DFT results

Calculations on Pt on Si's site next to interstitial C in diamond cubic Si [Fd-3m] (net spin 1 μB at charge +1 and 0 μB at charge 0, in a metastable form at charge 0) with r2SCAN meta-GGA (remark: the same atoms are lower as another defect; a lower electronic state was found; such values missed their lab check) yield a FWHM at 0 K of the luminescence from electron capture by a centre of charge +1 of 0.09 eV and a luminescence band width at 0 K for capture of a hole by the defect with charge 0 of 0.10 eV. Calculations on the O_N–V_N pair in β-Si3N4 [P63/m] (3-fold Si-coordinated N site (mean distance 1.73 Å) and 3-fold Si-coordinated N site (mean distance 1.74 Å), total magnetic moment 0 μB for q = 0 and 1 μB for q = -1, metastable configuration for q = -1) with DD-r²SCAN (remark: such values missed their lab check) yield a FWHM at 0 K of the luminescence from electron capture by a centre of charge 0 of 0.55 eV and a luminescence band width at 0 K for capture of a hole by the defect with charge -1 of 0.60 eV.